Computed values

crystal, space group, case, functional, result
Sc6TaSbO2, Fm-3m, on the lattice of Sc6TaNbO2, DFT-LDA, electronic DOS in a window of about ±0.2 eV centered on the Fermi energy 1.089 states/eV per atom
Sr3CdIn6O12Te, R3m, -, r2SCAN meta-GGA, low-frequency dielectric constant 9.2
MoNi5, "P-1, triclinic", -, HSE06 hybrid DFT, volume per atom 11.1 A^3/atom
In4NAs3, "P3m1, trigonal", at 3 GPa, r2SCAN meta-GGA, lowest optical phonon frequency at Γ (imaginary shown as negative) 30.45 cm-1